1. AgMg2WO6 (P21/c): DFT (r2SCAN) largest local spin moment inside an integration sphere 0.37 Bohr magnetons, min E(other magnetic orders) − min E(altermagnetic orders) -26 meV per magnetic atom